rSCAN gives Ti<sub>2</sub>Nb<sub>2</sub>CN<sub>3</sub> (Imm2, #44) a DOS near E<sub>F</sub> (about ±0.2 eV) of 0.393 states/eV per atom. HSE gives SrMgNI (P-6m2) a calculated minimum direct band gap of 2.307 eV.